Simulation summary

We ran r2SCAN+U on Rb2NaMnF6 in I4/mmm, No. 139 and found that its shear modulus is 26.6 GPa, its E-modulus is 67.0 GPa, its Poisson coefficient is 0.26, its crystallographic density Dx is 4.01 g/cm^3, its modulus of hydrostatic compression is 46.7 GPa and its universal anisotropy factor AU is 0.02.
When RbAg2NbSe4 in Ama2, No. 40 is calculated with r2SCAN+rVV10, the closest Nb–Se contact distance is 2.41 Å, the closest Ag–Se contact distance is 2.60 Å and the closest Rb–Se contact distance is 3.53 Å.
We ran r2SCAN on LaAg2Zn in Fm-3m, No. 225 and found that its mean Bader atomic volume of lanthanum is 21.4 Å³, its mean Bader atomic volume of silver is 23.7 Å³ and its mean Bader atomic volume of zinc is 19.5 Å³.
When C14H16 in P-1, No. 2 is calculated with r2SCAN+rVV10, the conduction-band effective mass is 5.40 m₀.
When La3YRu8P8 in P4/mmm, No. 123 is calculated with r2SCAN, the imaginary part of the interband dielectric function at 3 eV is 12 and the imaginary part of the interband dielectric function at 5 eV is 10.
When K2CeMnO4 in P2/m, No. 10 is calculated with r2SCAN+U, the net spin moment is 0.00 μB per atom.
When SrCaAl in C2/m, No. 12 is calculated with r2SCAN, the first-neighbor distance r(Al–Al) is 2.70 Å, the closest Ca–Al contact distance is 3.20 Å and the closest Sr–Al contact distance is 3.42 Å.
When K2BaYF8 in I-4m2, No. 119 is calculated with r2SCAN, the EFG Vzz (Ba) is -4.38 ×10²¹ V/m², the asymmetry parameter η of the Ba EFG tensor is 0.00, the Ba quadrupolar coupling constant CQ (absolute value) is 25.0 MHz, the max. NQR freq. (Ba) is 12.5 MHz, the EFG Vzz (Y) is 1.08 ×10²¹ V/m² and the asymmetry parameter η of the Y EFG tensor is 0.00.
We ran r2SCAN+U+rVV10 on monoclinic CrI3 and found that its μ0M is 0.25 T. When CrI3 (phase not stated) is measured, the saturation magnetisation is 0.269 T.
We ran r2SCAN on InGa2 in P6_3/mmc, No. 194 and found that its mean Bader atomic volume of indium is 23.9 Å³ and its mean Bader atomic volume of gallium is 19.6 Å³.
When CuGe2Te4 in P-42m, No. 111 is calculated with r2SCAN+rVV10, the Fermi-level density of states is 0.41 per eV per atom.
When 119Sn Mössbauer spectroscopy of Ba5Sn4 in C2/m, No. 12 is calculated with r2SCAN, the mean isomer shift δ with respect to CaSnO3 or SnO2 is 2.00 mm/s.